DFT results

orthorhombic MgGeN2(010) surface (No. 33), against: GaN by band alignment in G0W0 (on r2SCAN's bands) -> electron injection barrier from GaN (G0W0) 1.05 eV, Ev(GaN) − Ev at the G0W0 level 0.09 eV, G0W0 limiting barrier height from GaN 0.09 eV